| compound | theory | remark | desorption rate constant at 200 °C, log10(k/s⁻¹) | desorption rate constant at 300 °C, log10(k/s⁻¹) | desorption rate constant at 400 °C, log10(k/s⁻¹) |
|---|---|---|---|---|---|
| SiF4(ads) on PtSi(011) (b < a < c setting) with outermost Si layer | detailed balance with unit sticking on r²SCAN+rVV10//rev-vdW-DF2 | the same calculation in rev-vdW-DF2 missed its lab check on binding energies | 12.4 | 12.7 | 12.9 |
| fluorine adatom on the (110) face of IrAl with both aluminum and iridium in the terminating layer | detailed balance with unit sticking on RPBE//rev-vdW-DF2 | the same calculation in rev-vdW-DF2 missed its lab check on binding energies | -29.1 | -21.6 | -16.3 |
| SiH2Cl2 adsorbed on Co/Si-terminated CoSi2(110) | detailed balance with unit sticking on rev-vdW-DF2 | this method missed its lab check on binding energies; some starts fell apart, so it may be short-lived | 12.0 | 12.6 | 13.0 |
| atomic Cl adsorbed on Ni/Si-terminated NiSi(111) | detailed balance with unit sticking on r²SCAN+rVV10//rev-vdW-DF2 | the same calculation in rev-vdW-DF2 missed its lab check on binding energies | -27.7 | -20.4 | -15.3 |
| AlH3(ads) on RhAl(110) with Al/Rh termination | detailed balance with unit sticking on optB88-vdW//rev-vdW-DF2 | the same calculation in rev-vdW-DF2 missed its lab check on binding energies | -16.0 | -10.5 | -6.7 |
| CH3CH2OH adsorbed on Ir(111) | detailed balance with unit sticking on optB88-vdW//rev-vdW-DF2 | the same calculation in rev-vdW-DF2 missed its lab check on binding energies | 8.4 | 9.8 | 10.7 |
| TaI4/ε-TaN(10-11) (N-terminated surface) | detailed balance with unit sticking on r²SCAN+rVV10//rev-vdW-DF2 | the same calculation in rev-vdW-DF2 missed its lab check on binding energies; some starts fell apart, so it may be short-lived | -42.2 | -31.7 | -24.4 |
| C2H2 adsorbate on TaSi2(10-12), Si-terminated | detailed balance with unit sticking on optB88-vdW//rev-vdW-DF2 | the same calculation in rev-vdW-DF2 missed its lab check on binding energies | -9.4 | -4.8 | -1.5 |
| MoF6 on Mo(110) | detailed balance with unit sticking on RPBE//rev-vdW-DF2 | the same calculation in rev-vdW-DF2 missed its lab check on binding energies; an adsorbed state has a lower form, perhaps behind a barrier | 0.3 | 2.9 | 4.6 |
| HBr adsorbed on Si-terminated Mo5Si3(110) | detailed balance with unit sticking on r²SCAN+rVV10//rev-vdW-DF2 | the same calculation in rev-vdW-DF2 missed its lab check on binding energies | 11.2 | 11.7 | 12.1 |
| AlBrI2 adsorbed on Al-terminated γ-TiAl(110) | detailed balance with unit sticking on r²SCAN+rVV10//rev-vdW-DF2 | the same calculation in rev-vdW-DF2 missed its lab check on binding energies; some starts fell apart, so it may be short-lived; the slab's lower magnetic state isn't used | -6.9 | -2.7 | 0.2 |
| CO2* on Si-terminated t-MoSi2(112) | detailed balance with unit sticking on rev-vdW-DF2 | this method missed its lab check on binding energies | 7.9 | 9.4 | 10.4 |